Computed values

L10 NiFe (P4/mmm), (110) surface, 8.7 Å film | DFT-PBEsol | surface energy γ: 2.79 J m⁻²
ZrOSe (100) surface (P4/nmm), 5.5 Å thick | DFT-PBEsol | surface energy γ: 1.13 J m⁻²
Ru2FeSn (Fm-3m), (110) surface, 4.3 Å film | DFT-PBEsol | electron work function: 4.66 eV
GaInSe₂ (P6₃mc) | DFT (LDA) | calculated Eg (direct): 0.199 eV
HfTiO4 (P2/c) | DFT-HSE06 | calculated Eg (direct): 4.486 eV
CuLiS (P6₃/mmc) | DFT-r2SCAN | calculated Eg: 1.31 eV [measured: CuLiS (phase not stated): optical gap 2.0 eV (assuming indirect transition, sputtered film, optical transmission and reflection)]
W₄InAlCu₂O₁₆ (C2) | DFT-PBEsol | cell volume per atom: 11.0 Å^3/atom
Ti₅NiBPb₂ (Amm2) | MACE-MPA-0 (machine-learned potential) | θD^el: 311.7 K
4H-C (0001) surface, 12.4-Å-thick slab passivated with hydrogen | DFT-r2SCAN | valence band maximum below the vacuum level: 3.38 eV
Al₃PAs₂ (I4̄m2) | DFT-PBEsol | static dielectric constant: 11.2
PbRuSr₂O₆ (C2/m) | DFT-r2SCAN | magnetization M: 0.20 μ_B/atom
VCuLi₂S₄ (P4̄2m), substitutional molybdenum impurity at the vanadium site (Mo_V), 1-in-4 replacement | DFT-PBEsol | calculated width of the largest electronic gap close to EF: 1.151 eV | calculated electronic gap between occupied and empty levels: 0.034 eV
Ni₃TiY₄O₁₂ (P1̄) | r2SCAN+rVV10 | magnetization M: 0.20 μ_B/atom
AlCuAg (Imm2), neutral copper-site vacancy (VCu), 27-atom supercell, referenced to the pure elements | DFT (LDA) (remark: doubtful: it includes the strain energy of another functional's geometry) | defect formation energy: 0.61 eV
ZnCdSeTe (P3m1), substitutional phosphorus impurity at the tellurium site (PTe) (site 3 of 3), 1-in-9 replacement | DFT-PBE | lattice parameter a: 4.310 angstrom | c: 21.63 angstrom | average distance from the dopant site to its 4 nearest neighbors: 2.391 angstrom | relative change in volume per atom: -2.324 %
Mo₃WS₈ (Pmm2), substitutional bromine impurity at the sulfur site (BrS) (site 4 of 4), 1-in-16 replacement | SCAN (remark: doubtful: it includes the strain energy of another functional's geometry) | substitution energy: 1.62 eV